pyrochlore AgTaO3 (Fd-3m) (-1.2% biaxial strain in the (110) plane) was studied in GGA-PBE, where its mean electron mass equals 0.42 electron masses.